DFT results

Au in bcc Mo at the Σ = 3 symmetric tilt boundary, GB plane (111), rotation axis [11̄0], substituting for Mo 2.9 Å from the boundary plane, one solute atom per 0.69 nm² by r2SCAN meta-GGA (remark: this method missed its lab check) => segregation energy from a substitutional site in bulk Mo (negative if bound) -0.32 eV